First-principles data

- a Si dangling bond (backed by three O) near the interface of SiO2 on Si(110), 4.3 Å into the amorphous SiO2 from interface 2, total charge 0, reaction: Si-H + H′2 → Si-H′ + HH′: HISS (remark: one path at one site in one model; a doubtful saddle; an unconfirmed saddle; the same calculation in HSE06 missed its lab check) energy of the transition state relative to the neutral passivated site alone and H2 in the gas 2.86 eV
- near-interface C dangling bond with three Si back-bonds at Al2O3/4H-SiC(0001), 0.9 Å into the 4H-SiC from interface 2, the C face, (000-1), of 4H-SiC against Al2O3, total charge 0, reaction: C-H + H′2 → C-H′ + HH′: HISS (remark: one path at one site in one model; more than one step, with one saddle converged; the same calculation in HSE06 missed its lab check) energy of the transition state relative to the neutral passivated site alone and H2 in the gas 2.18 eV